Simulation summary

Task: estimate the DD-RSH-CAM result for Bi replacing Cd in wurtzite CdS (P63mc) (remark: spin-orbit coupling matters here, and is left out; a charge may not be stable).
Answer: trap level E_t − E_v (2+/+) 0.28 eV and trap depth E_c − E_t (2+/+) 2.53 eV